AlMo3 (Fm-3m); PET-OMat-S (machine-learned potential); K_0 213 GPa
Nb2MoReSe8 (P3m1); GFN1-xTB (tight binding) (remark: doubtful: it relaxed to a cell whose proportions differ from the given one's by over 8%); V/N 18.5 A^3/atom
Ga4BPAs4 (Imm2), +2% equibiaxial strain in (100); vdW-DF3-opt2; V/N 21.2 A^3/atom
CoNiCu3 (Imm2); DFT-PBEsol; net magnetic moment μ 0.37 μ_B/atom